According to PBE, Ga2AsN (P-4m2) has an energy relative to the composition-weighted average of GaAs and GaN in their F-43m forms of 318.5 meV atom⁻¹.